amorphous SiO2–HfO2 dielectric stack incorporating a layer of Sr–Th–O with cation fractions of 50% Sr and 50% Th | r2SCAN (remark: a learned potential made the glass) | ΔVth -0.810 V | change in thickness on adding the layer 2.85 Å | relative energy per cation (crystalline oxide = 0) -0.249 eV
Fe3Hf on amorphous HfO2 | r2SCAN (remark: a learned potential made the glass; this method failed a lab check: effective work function on HfO₂) | Φm,eff 3.69 eV
hexagonal molybdenum phosphide (10-10) on top of trirutile zinc antimonate (100) | r2SCAN+rVV10 (remark: this method failed a lab check: work of separation) | work of separation 1.50 J/m2
cubic lanthanum nitride (100) on top of orthorhombic Sr3Sn2O7(100) | r2SCAN+rVV10 | work of separation 0.644 J/m2 | shortest film–substrate distance 2.55 Å | interfacial dipole 0.782 eV
TiMo3 [Immm], (011) surface | r2SCAN | surface energy per unit area 3.03 J/m2
Ga2Mg3Y [No. 71] | r2SCAN | adhesion work on the Mg(0001) surface (r2SCAN meta-GGA) 1.13 J/m2 | Wad/W_coh with Mg(0001) (r2SCAN) 0.925
tantalum nitride (10-10) [P-6m2] on top of trigonal CaMg2Bi2(0001), lattice match 2 | r2SCAN+rVV10 (remark: this method failed a lab check: work of separation) | work of separation 0.912 J/m2
Pmn21 Cu2ZnSiS4(010) on P42/nmc ZrO2(101) | r2SCAN+rVV10 with HSE06 band edges | VBO (Cu2ZnSiS4 − ZrO2) 2.78 eV | CBO (Cu2ZnSiS4 − ZrO2) -0.211 eV
tetragonal Th2N2Te(101)/rhombohedral thallium(I) oxide (0001) stack | r2SCAN+rVV10 with HSE06 band edges | VBO (Th2N2Te − Tl2O) 1.25 eV | CBO (Th2N2Te − Tl2O) 2.34 eV
tetragonal sodium octafluoroprotactinate(V) (110)/tetragonal copper gallium sulfide (110) stack | r2SCAN+rVV10 with HSE06 band edges | VBO (Na3PaF8 − CuGaS2) -5.05 eV | CBO (Na3PaF8 − CuGaS2) -0.922 eV
P4mm BaTiO3(100) on Pnma BaCu2Se2(001), fit 2 | r2SCAN+rVV10 | work of separation 0.925 J/m2 | shortest film–substrate distance 2.57 Å | interfacial dipole 1.08 eV
rhombohedral Ba3W2O9(11-20)/high-temperature barium metasilicate (001) stack | r2SCAN+rVV10 with HSE06 band edges | VBO (Ba3W2O9 − BaSiO3) 0.171 eV | CBO (Ba3W2O9 − BaSiO3) -1.37 eV
NaCl-type indium monotelluride (111) on top of CsCl-type YAg(111) | r2SCAN+rVV10 | work of separation 2.57 J/m2 | shortest film–substrate distance 2.99 Å | contact potential across the interface 2.40 eV
H in Cu at 550 K | r2SCAN | segregation free energy at grain boundaries (ΔF_seg) -0.215 eV | grain boundary segregation energy for the lowest-energy site -0.298 eV | volume misfit of the solute atom 2.89 Å3
defect chalcopyrite zinc indium selenide (100)/cubic zinc selenide (110) stack | r2SCAN+rVV10 with HSE06 band edges | VBO (ZnIn2Se4 − ZnSe) 0.0181 eV | CBO (ZnIn2Se4 − ZnSe) -0.507 eV
Cmcm BaZnOS(010) on Cmcm TlI(010) | r2SCAN+rVV10 with HSE06 band edges | VBO (BaZnOS − TlI) -0.422 eV | CBO (BaZnOS − TlI) 0.706 eV